{"formula": "aluminium nitride (AlN)", "case": "Sc(Al)–S(N), charge 0, spin 1/2, about Cs symmetry, nucleus: Al with 3 N at 1.85 to 1.87 Å and 1 S at 2.19 Å, 3.71 Å from the atom with the most spin, mean of 2 alike", "xc": "HSE", "remark": "rough, as it's sensitive to the k-mesh; the isotropic part lacks core polarization", "a_iso(²⁷Al) [MHz]": 9.05, "axial part b of the aluminum-27 hyperfine interaction (A∥ = A_iso + 2b) [MHz]": 1.11}
{"formula": "θ-Al2O3", "sg": "C2/m", "case": "F on O's site next to F on O's site, charge -1, spin 1/2, on the O site with 3 Al at a mean 1.83 Å and the O site with 3 Al at a mean 1.79 Å, about C1 symmetry, nucleus: Al with 3 O at 1.79 to 1.85 Å and 1 Al at 2.46 Å, 2.46 Å from the atom with the most spin", "xc": "r2SCAN on HSE06 geometries", "remark": "the isotropic part lacks core polarization", "a_iso(²⁷Al) [MHz]": 249, "axial part b of the aluminum-27 hyperfine interaction (A∥ = A_iso + 2b) [MHz]": 20.9}